formula & case & functional & remark & isotropic ²⁹Si hyperfine coupling a [MHz] & axial ²⁹Si hyperfine coupling b (A∥ = a + 2b) [MHz] \\
\hline
Si & Ti interstitial, charge +2, spin 1, about C3v symmetry, nucleus: Si with 4 Si at 2.34 to 2.36 Å, 4.82 Å from the atom with the most spin, mean of 3 alike & DD-PBE0 on HSE06 geometries & the isotropic part lacks core polarization & -11.4 & -0.72 \\